First-principles data

Calculations on neutral Mg(Sn) in tetragonal Mg3Zn2Sn in P4/mmm (54-atom supercell) with r2SCAN+rVV10 yield a D(E) averaged from about 0.4 eV below to about 0.4 eV above EF of 0.326 states/eV per atom.
Calculations on ZrTi3Ni8 in Immm with DFT-PBEsol yield a D(E) averaged from about 0.4 eV below to about 0.4 eV above EF of 0.903 states/eV per atom.
Calculations on Mn(Nb) in tetragonal Ta2NbRu3 in P4/mmm (substituted fraction x = 1/4) with DFT-r2SCAN yield a D(E) averaged from about 0.4 eV below to about 0.4 eV above EF of 0.867 states/eV per atom, a spin polarization around the Fermi energy of -1.63 %, a net μ_spin per cell of 4.771 Bohr magnetons and a maximum atom-resolved spin moment of 4.002 Bohr magnetons.
With optB88-vdW, we obtain for 2H-TaSe2 in P63/mmc a D(E) averaged from about 0.4 eV below to about 0.4 eV above EF of 0.680 states/eV per atom.